When amorphous Sb50Se50 is calculated with r2SCAN with HSE06's shift (remark: a learned potential made the glass; this method failed a lab check: Tauc gap, between like materials), the computed Tauc bandgap E_g is 0.908 eV.

We ran r2SCAN with HSE06's shift on glassy Al–Si–P–O (27.8 at.% Al, 7.1 at.% Si, 2.6 at.% P and 62.5 at.% O) (remark: a learned potential made the glass) and found that its computed Tauc bandgap E_g is 5.949 eV and its refractive index (633 nm) is 1.621.

When amorphous Si25Sb7Te68 is calculated with r2SCAN with HSE06's shift (remark: a learned potential made the glass; this method failed a lab check: Tauc gap, between like materials), the computed Tauc bandgap E_g is 1.008 eV.

We ran r2SCAN with HSE06's shift on amorphous Zr79Al21 oxide (remark: a learned potential made the glass) and found that its computed Tauc bandgap E_g is 5.227 eV and its refractive index (633 nm) is 2.110.

When amorphous Al31Hf28Ta24Y17 oxide is calculated with r2SCAN with HSE06's shift (remark: a learned potential made the glass), the computed Tauc bandgap E_g is 5.052 eV and the refractive index (633 nm) is 1.996.

When glassy Si–Mg–O–N (35.7 at.% Si, 2.7 at.% Mg, 37 at.% O and 24.7 at.% N) is calculated with r2SCAN with HSE06's shift (remark: a learned potential made the glass), the computed Tauc bandgap E_g is 5.119 eV and the refractive index (633 nm) is 1.702.

We ran r2SCAN with HSE06's shift on glassy Ti–La–Nb–O (16.5 at.% Ti, 12 at.% La, 5.8 at.% Nb and 65.6 at.% O) (remark: a learned potential made the glass) and found that its computed Tauc bandgap E_g is 4.306 eV and its refractive index (633 nm) is 2.209.

We ran r2SCAN with HSE06's shift on glassy Si–Al–O (18.5 at.% Si, 17.8 at.% Al and 63.7 at.% O) (remark: a learned potential made the glass) and found that its computed Tauc bandgap E_g is 6.215 eV and its refractive index (633 nm) is 1.551.